Simulation summary

* CaReCN [P6_3mc, no. 186]: DFT-PBE magnetic moment 0.0 μB/atom
* sodium lanthanum sulfide (NaLaS2) [I4_1/amd, no. 141]: DFT-r2SCAN magnetic moment 0.0 μB/atom
* LiIrSb [P4/nmm, no. 129], element: Sb: PBEsol, harmonic lowest optical phonon at Γ (negative if imaginary) by PBEsol 87 cm⁻¹, highest phonon at Γ without the LO shift by PBEsol 348 cm⁻¹, lowest phonon among the waves that double the cell (negative if imaginary) by PBEsol 13 cm⁻¹, most imaginary phonon (negative, or 0 if there is none) by PBEsol 0 cm⁻¹, top of the phonon spectrum by PBEsol 348 cm⁻¹, mean phonon frequency by PBEsol 197 cm⁻¹
* Sn3TeSe5 [P31m, no. 157]: DFT-r2SCAN electronic permittivity by r2SCAN 10.49
* Ti2SnO5 [Pmmn, no. 59]: r2SCAN, averaged at 300 K mean hole mass 1.42 mₑ
* CuC4N3 [Pmn2_1, no. 31]: r2SCAN+D4 magnetic moment 0.0 μB/atom
* BaAcTe2 [P6_3/mmc, no. 194]: DFT-PBEsol volume 38 Å³/atom
* BiTaO4 [C2221]: DFT-r2SCAN static dielectric constant 12 [expt.: BiTaO4 (phase not stated): static permittivity = 43.5 (ceramic, microwave frequency)]
* Ra3GeO [Pnma, no. 62]: r2SCAN+rVV10 density 7.57 g/cm³, energy above competing phases -25 meV/atom, cohesive energy 3.75 eV/atom
* RbReO2Cl4 [P1, no. 1]: DFT-HSE06 calculated least direct gap 2.41 eV
* HgNbVO6 [C2/m, no. 12]: r2SCAN+D4 calculated least direct gap 2.61 eV
* rock-salt YS [Fm-3m]: isotropic Eliashberg theory in PBEsol superconducting temperature by isotropic Eliashberg theory 2.6 K [expt.: superconducting temperature = 1.9 K (NaCl type)]
* Rb2LiIrH6 [Fm-3m, no. 225]: r2SCAN+rVV10 density 4.69 g/cm³, energy above competing phases 119 meV/atom, cohesive energy 2.88 eV/atom
* K2AsP2 [Fmmm]: DFT-HSE06 calculated least direct gap 1.15 eV
* Rb2PtH3Br3 [P31m, no. 157]: r2SCAN+rVV10 density 4.72 g/cm³, cohesive energy 3.08 eV/atom
* LuHf2Nb3In2 [P4/mmm, no. 123]: DFT (LDA) volume 20 Å³/atom